DFT results

1. Mg2HgS3 (Cc): HSE theoretical density 4.037 g/cm³, average nearest-neighbour interatomic distance 2.467 Å, unit-cell parameter a 7.029 Å, lattice constant b 12.17 Å, cell length c 7.051 Å, conventional-cell β 109.6 °
2. Hf₃S₅Te (P3m1, No. 156): r2SCAN+rVV10 theoretical density 6.420 g/cm³, average nearest-neighbour interatomic distance 2.579 Å, unit-cell parameter a 3.679 Å, cell length c 18.17 Å, avg. 1NN shell distance (Hf site) 2.546 Å
3. LaAgN (P4/nmm): r²SCAN theoretical density 7.737 g/cm³, average nearest-neighbour interatomic distance 2.418 Å, unit-cell parameter a 3.664 Å, cell length c 8.340 Å, avg. 1NN shell distance (Ag site) 2.428 Å
4. Sc₂HfO₂ (Immm, No. 71): r²SCAN theoretical density 7.351 g/cm³, average nearest-neighbour interatomic distance 2.181 Å, unit-cell parameter a 3.223 Å, lattice constant b 4.313 Å, cell length c 9.762 Å, average nearest-neighbor distance at the 6-coordinate O site 2.225 Å
5. Mn₆Bi₃SeS₂ (C2/m, No. 12): r²SCAN theoretical density 7.142 g/cm³, average nearest-neighbour interatomic distance 2.690 Å, unit-cell parameter a 6.617 Å, lattice constant b 11.45 Å, cell length c 7.099 Å, conventional-cell β 108.1 °
6. TiPtCu (P4/nmm, No. 129): r²SCAN theoretical density 11.66 g/cm³, average nearest-neighbour interatomic distance 2.584 Å, unit-cell parameter a 3.280 Å, cell length c 8.111 Å, average nearest-neighbor distance at the 14-coordinate Cu site 2.829 Å
7. TaRu3Co2 (P-6m2): r²SCAN theoretical density 12.30 g/cm³, average nearest-neighbour interatomic distance 2.576 Å, unit-cell parameter a 2.716 Å, cell length c 12.73 Å, average nearest-neighbor distance at the 12-coordinate Ta site 2.764 Å
8. Rb₂AuF (Cmcm, No. 63): HSE theoretical density 5.094 g/cm³, average nearest-neighbour interatomic distance 2.748 Å, unit-cell parameter a 4.567 Å, lattice constant b 23.96 Å, cell length c 4.610 Å, average nearest-neighbor distance at the 6-coordinate F site 3.066 Å
9. RbNaZnO₂ (C2/m, No. 12): r²SCAN theoretical density 4.347 g/cm³, average nearest-neighbour interatomic distance 2.199 Å, unit-cell parameter a 12.18 Å, lattice constant b 3.520 Å, cell length c 8.829 Å, conventional-cell β 123.8 °
10. ordered Sr₁.₅Ca₀.₅AuSb (P-4m2, No. 115): HSE theoretical density 6.559 g/cm³, average nearest-neighbour interatomic distance 3.360 Å, unit-cell parameter a 5.530 Å, cell length c 7.786 Å, mean interatomic distance between strontium and its 8 nearest neighbouring atoms 3.393 Å, mean interatomic distance between calcium and its 8 nearest neighbouring atoms 3.348 Å
11. Cs₂SrFeO₆ (Fm-3m, No. 225): r²SCAN (remark: not the ground state) theoretical density 4.997 g/cm³, average nearest-neighbour interatomic distance 2.154 Å, unit-cell parameter a 8.757 Å, average nearest-neighbor distance at the 6-coordinate Fe site 1.820 Å
12. CaGeI₄ (C2/m, No. 12): r2SCAN+rVV10 theoretical density 4.528 g/cm³, average nearest-neighbour interatomic distance 3.032 Å, unit-cell parameter a 15.76 Å, lattice constant b 4.340 Å, cell length c 7.575 Å, conventional-cell β 118.5 °
13. Mg₂TiO₄ (C2/m, No. 12): HSE theoretical density 3.301 g/cm³, average nearest-neighbour interatomic distance 1.937 Å, unit-cell parameter a 10.91 Å, lattice constant b 3.139 Å, cell length c 4.976 Å, conventional-cell β 108.7 °; vs measured: Mg2TiO4 (Fd-3m): density = 3.53 g/cm³ (298 K)
14. TaWS₃Se (P3m1, No. 156): r2SCAN+D3(BJ) theoretical density 7.732 g/cm³, average nearest-neighbour interatomic distance 2.455 Å, unit-cell parameter a 3.273 Å, cell length c 12.49 Å, average nearest-neighbor distance at the 6-coordinate W site 2.429 Å
15. CsNaOsO₄ (I-4, No. 82): r²SCAN theoretical density 4.163 g/cm³, average nearest-neighbour interatomic distance 2.055 Å, unit-cell parameter a 6.378 Å, cell length c 8.043 Å, average nearest-neighbor distance at the 4-coordinate Na site 2.323 Å
16. TaGa (Cmmm, No. 65): r²SCAN theoretical density 12.76 g/cm³, average nearest-neighbour interatomic distance 2.761 Å, unit-cell parameter a 3.633 Å, lattice constant b 4.320 Å, cell length c 4.158 Å, average nearest-neighbor distance at the 12-coordinate Ga site 2.860 Å
17. MnTe (P6₃/mmc, No. 194): GGA-PBEsol (remark: not the ground state) theoretical density 7.310 g/cm³, average nearest-neighbour interatomic distance 2.767 Å, unit-cell parameter a 4.130 Å, cell length c 5.614 Å, average nearest-neighbor distance at the 8-coordinate Mn site 2.777 Å; vs measured: MnTe (hexagonal, P63/mmc): density = 6 g/cm³ (298 K)
18. Ti2SiGeO8 (I-4m2): r²SCAN theoretical density 4.457 g/cm³, average nearest-neighbour interatomic distance 1.726 Å, unit-cell parameter a 6.306 Å, cell length c 6.080 Å, avg. 1NN shell distance (Ti site) 2.049 Å
19. FeSnSi (I4/mmm, No. 139): r²SCAN theoretical density 7.080 g/cm³, average nearest-neighbour interatomic distance 2.493 Å, unit-cell parameter a 4.131 Å, cell length c 11.14 Å, mean interatomic distance between silicon and its 5 nearest neighbouring atoms 2.426 Å, mean interatomic distance between tin and its 5 nearest neighbouring atoms 2.656 Å
20. Ni₄Ag (R-3m, No. 166): GGA-PBEsol theoretical density 9.692 g/cm³, average nearest-neighbour interatomic distance 2.454 Å, unit-cell parameter a 2.564 Å, cell length c 30.94 Å, average nearest-neighbor distance at the 12-coordinate Ni site 2.532 Å
21. Mg2ZrPd (P4/mmm): GGA-PBEsol theoretical density 5.506 g/cm³, average nearest-neighbour interatomic distance 2.800 Å, unit-cell parameter a 3.056 Å, cell length c 7.953 Å, average nearest-neighbor distance at the 12-coordinate Pd site 2.828 Å
22. Al₆P₃SbAs₂ (Cm, No. 8): r²SCAN theoretical density 3.217 g/cm³, average nearest-neighbour interatomic distance 2.414 Å, unit-cell parameter a 14.85 Å, lattice constant b 3.991 Å, cell length c 9.534 Å, conventional-cell β 105.8 °
23. Hg₂ZnSe₂Te (I-4m2, No. 119): r²SCAN theoretical density 7.199 g/cm³, average nearest-neighbour interatomic distance 2.614 Å, unit-cell parameter a 4.329 Å, cell length c 18.52 Å, average nearest-neighbor distance at the 4-coordinate Hg site 2.744 Å
24. RbKTl2In4Te4 (C2/m): GGA-PBEsol theoretical density 6.358 g/cm³, average nearest-neighbour interatomic distance 3.264 Å, unit-cell parameter a 17.48 Å, lattice constant b 5.534 Å, cell length c 9.747 Å, conventional-cell β 123.6 °
25. Al₂BNP₂ (Cm, No. 8): r²SCAN theoretical density 2.793 g/cm³, average nearest-neighbour interatomic distance 1.852 Å, unit-cell parameter a 11.20 Å, lattice constant b 3.370 Å, cell length c 4.871 Å, conventional-cell β 114.6 °
26. BeHgGeS₄ (I-4, No. 82): HSE theoretical density 4.622 g/cm³, average nearest-neighbour interatomic distance 2.193 Å, unit-cell parameter a 5.495 Å, cell length c 9.768 Å, average nearest-neighbor distance at the 3-coordinate S site 2.298 Å
27. ordered AlSBr₀.₅I₀.₅ (Pmm2, No. 25): HSE06+D3 theoretical density 3.631 g/cm³, average nearest-neighbour interatomic distance 2.464 Å, unit-cell parameter a 3.572 Å, lattice constant b 4.799 Å, cell length c 8.667 Å, average nearest-neighbor distance at the 6-coordinate Al site 2.474 Å
28. ordered CuInSe₁.₅S₀.₅ (C2, No. 5), at 4 GPa: r²SCAN (remark: doubtful: two programs disagree under PBEsol) theoretical density 5.793 g/cm³
29. LaAgPt₂Zn₂ (Cccm, No. 66): r²SCAN theoretical density 11.50 g/cm³, average nearest-neighbour interatomic distance 2.700 Å, unit-cell parameter a 5.564 Å, lattice constant b 9.753 Å, cell length c 8.170 Å, average nearest-neighbor distance at the 6-coordinate Zn site 2.605 Å
30. MgIn3Ga2O8 (Imm2): r²SCAN theoretical density 6.140 g/cm³, average nearest-neighbour interatomic distance 2.052 Å, unit-cell parameter a 6.113 Å, lattice constant b 6.392 Å, cell length c 8.807 Å, mean interatomic distance between gallium and its 4 nearest neighbouring atoms 2.025 Å
31. SrMgTi₂SnO₈ (Cm, No. 8): HSE theoretical density 4.617 g/cm³, average nearest-neighbour interatomic distance 1.994 Å, unit-cell parameter a 10.95 Å, lattice constant b 6.080 Å, cell length c 5.231 Å, conventional-cell β 110.3 °
32. BaMg₂Zn₂ (C2/m, No. 12): GGA-PBEsol theoretical density 4.048 g/cm³, average nearest-neighbour interatomic distance 2.800 Å, unit-cell parameter a 11.76 Å, lattice constant b 4.296 Å, cell length c 5.294 Å, conventional-cell β 103.6 °